compound, symmetry, method, ρ_calc [g/cm^3], average nearest-neighbor distance ⟨dNN⟩ [angstrom], a-axis length [angstrom], lattice constant c [angstrom], average Se-site bond length (3 nearest neighbors) [angstrom], experiment
germanium diselenide, P4₂/mnm, r2SCAN meta-GGA, 5.367, 2.512, 6.189, 3.725, 2.572, GeSe2 (amorphous): density = 4.16 g/cm³ (293 K)